Q: What does LAK on r²SCAN geometries give for a Ga atom (bonded to 4 O; 3.94 Å from the defect) (the lower in coupling of 2 such) at interstitial H (charge +1; as a hydroxyl; nearest metals Zn at 2.7 Å, Zn at 2.7 Å, Zn at 2.7 Å, Zn at 3.5 Å and In at 3.8 Å) in amorphous InGaZnO4 of low density (5.24 g/cm³) (remark: such values missed their lab check; a learned potential made the glass)?
A: The ⁷¹Ga C_Q is -30.2 MHz.